{"compound": "oxygen interstitial (O_i) in amorphous In-Ga oxide with In:Ga = 1:2", "system": "at a site where it rests at charge 0 as a peroxide ion, with O bonded to Ga at 1.91 Å, Ga at 1.94 Å, and O bonded to Ga at 1.99 Å, Ga at 2.03 Å, Fermi level at the conduction band minimum, against ½O2", "method": "HISS", "remark": "a learned potential made the glass; not checked against measurements, and a related check on crystals missed; one site in one model", "charged-state formation energy (q = 0) [eV]": 1.01, "charged-state formation energy (q = -2) [eV]": -1.79}
{"compound": "cyclo[CH(CH3)CH2CH2CH2CH2] adsorbed on Pt(111)", "method": "detailed balance with unit sticking on rev-vdW-DF2", "remark": "this method missed its lab check on binding energies", "lg(k_des/s⁻¹) at T = 200 °C": 8.3, "lg(k_des/s⁻¹) at T = 300 °C": 9.7, "lg(k_des/s⁻¹) at T = 400 °C": 10.7}
{"compound": "the reaction Zn(C2H5)F* → Zn(C2H5)* + F* on Ir(111)", "method": "harmonic transition-state theory on RPBE//rev-vdW-DF2", "remark": "no saddle was found on the path", "base-10 logarithm of the forward reaction rate constant in s⁻¹ at 200 °C": 12.5, "base-10 logarithm of the forward reaction rate constant in s⁻¹ at 300 °C": 12.7, "base-10 logarithm of the forward reaction rate constant in s⁻¹ at 400 °C": 12.9, "log10 of the reactive sticking probability at 300 °C": -0.3}
{"compound": "bare C54-TiSi2(001) slab", "system": "reaction Hf(NMe2)4 → Hf(NMe2)3* + NMe2* (Hf(NMe2)4 = tetrakis(dimethylamido)hafnium) at a full inhibitor layer of trimethoxy(propyl)silane (bound by Si(nPr)(OMe)3 → SiC5H13O2* + CH3O*; 1.3 per nm²), 1.57 nm² cell", "method": "r2SCAN+rVV10", "remark": "not checked against measurements; the slab has a lower form", "reaction energy from the separated reactants to the adsorbed products [eV]": -0.29}